| formula | symmetry | functional | result |
|---|---|---|---|
| RaZrO3 | Pm-3m | r2SCAN with spin-orbit coupling | Rashba coefficient of the conduction edge in r2SCAN 0.00 eV Å; valley splitting of the valence edge in r2SCAN 0.000 meV |
| Ga13Sb10H3Te3 | Cm | r2SCAN with spin-orbit coupling | Rashba coefficient of the conduction edge in r2SCAN 0.43 eV Å; share of the conduction edge's spins on one axis in r2SCAN 86 %; overall share of the conduction edge's spins on one axis in r2SCAN 86 %; valley splitting of the valence edge in r2SCAN 0.000 meV |